Simulation summary

At the RPBE//r2SCAN+rVV10 level, the reaction BH3(g) → BH2* + H* (dissociative adsorption) at the two atoms of one dimer (bare Si and bare Si) on clean (001)-oriented Si0.5Ge0.5 surface with a 2×1 surface unit cell (2.46 nm² simulation cell) (remark: not checked against measurements; one random arrangement of the alloy) shows a pre-reaction adsorption energy, negative when bound of -1.59 eV and an overall reaction energy, from the separated reactants to the product of -1.53 eV.
At the RPBE//r2SCAN+rVV10 level, the reaction Si2H6(g) + H* → SiH3* + SiH4(g) (exchange with a surface group; the molecule's Si atom gives one of its own H atoms to the leaving group, and takes the surface's) at a surface Si atom on Si(110):H (1.25 nm² simulation cell) (remark: not checked against measurements) shows a pre-reaction adsorption energy, negative when bound of 0.13 eV, an energy of the separated products relative to the separated reactants of 0.09 eV, a ΔE_rxn from the separated reactants to the adsorbed products, prior to desorption of 0.19 eV and a desorption energy of the gas-phase product of -0.09 eV.
At the r2SCAN+rVV10 level, the reaction NH3 → NH2* + H* (dissociative adsorption) on bare (0001) surface of α-Al2O3 (1.37 nm² simulation cell) (remark: not checked against measurements) shows a pre-reaction adsorption energy, negative when bound of -1.82 eV, an overall reaction energy, from the separated reactants to the product of -0.97 eV and a reaction energy for the lowest-energy site found, from separated reactants to product of -1.18 eV.
At the r2SCAN+rVV10 level, the reaction O-H* + SiH2(NEt2)2 → O-SiH2(NEt2)* + HNEt2 (first ligand exchange) on Ge(100)-(2×1) with 0.5 ML OH and 0.5 ML H, one of each per dimer, every OH on the same side of the dimer row (1.28 nm² simulation cell) (remark: not checked against measurements) shows a pre-reaction adsorption energy, negative when bound of -0.87 eV, an energy of the separated products relative to the separated reactants of -0.90 eV, a reaction energy at the most stable site found, from separated reactants to separated products of -1.05 eV, a ΔE_rxn from the separated reactants to the adsorbed products, prior to desorption of -1.32 eV and a desorption energy of the gas-phase product of 0.42 eV.